Simulation summary

Crystal & System & Method & Remark & C_Q(¹⁷O) [MHz] \\
\hline
amorphous InGaZnO4 & O atom (bonded to 2 In, 1 Ga and 1 Zn; 3.89 Å from the defect) at interstitial H (charge -1; as H on metal; nearest metals Ga at 1.5 Å, Zn at 2.3 Å, Ga at 2.5 Å, Ga at 2.9 Å and Zn at 3.0 Å) & LAK on r2SCAN geometries & such values missed their lab check; a learned potential made the glass; the structure isn't a minimum in HSE06; usually not the lowest form at this charge & 1.81 \\